The reaction Hf* + 4 F* + NH3(g) → Hf vacancy + HfF4(NH3)(g) at a top Hf atom (originally bonded to 6 F; already out on the surface, 6.3 Å from its lattice site) on surface-fluorinated monoclinic HfO₂(1̄11) (F coverage: 18.3 atoms/nm²) (surface: rebuilt, cell area: 1.31 nm²) was studied in rev-vdW-DF2//r²SCAN+rVV10 (remark: not checked against measurements; the surface has many rebuilt forms, and lower ones may exist; the surface is metastable, as it has a lower form), where its overall reaction energy per removed atom equals 1.03 eV.
The reaction Zr* + 4 F* + 2 H2O(g) → Zr vacancy + ZrF2(OH)2(g) + 2 HF(g) at a top Zr atom (originally bonded to 6 F) on (100) crystal plane of beta-phase ZrF₄, as a surface (A = 1.54 nm² per surface cell) was studied in RPBE//r²SCAN+rVV10 (remark: r2SCAN+rVV10 missed its lab check on which materials etch), where its overall reaction energy per removed atom equals 1.81 eV.